Simulation summary

When TaTiNb22 (C2/m) is calculated with DFT-HSE06 (remark: doubtful: it includes the strain energy of another functional's geometry), the ΔH_mix relative to TiNb11 (Cmmm) and TaNb11 (Cmmm) is -0.647 meV/atom.